bare Ta(110), surface Ta atom (bonded to 10 Ta, and to Cl of the adsorbate; level with the adsorbate-free surface's top heavy atom; one of 4 alike) beside reacted SiH2Cl2 (split into SiH (on Ta), H (on Ta) and 2 × Cl (on Ta)), coverage 0.81 per nm² | PBEsol ΔSCF on r2SCAN+rVV10 geometries (remark: its lab check passed, but had no case like this; other products may be lower) | core-level Ta 4f7/2 binding energy (from the Fermi level, calibrated to one measured line) 22.00 eV | core-level Ta 4f7/2 binding-energy shift (relative to the substrate's own line) 0.44 eV
bare cubic TaN(100), distorted, surface Ta atom (bonded to 5 N, and to C of the adsorbate; 0.5 Å below the adsorbate-free surface's top heavy atom; one of 4 alike) beside intact adsorbed MgCp2, coverage 0.65 per nm² | r2SCAN ΔSCF on r2SCAN+rVV10 geometries (remark: its lab check passed, but had no case like this; the thin slab distorts; the surface is metastable, as it has a lower form; partly dissociated, with a bond stretched by over 18%; the slab is probably too thin, so it may be 0.4 eV off; its calibration, in a metal, may not carry over) | core-level Ta 4f7/2 binding energy (from the Fermi level, calibrated to one measured line) 23.75 eV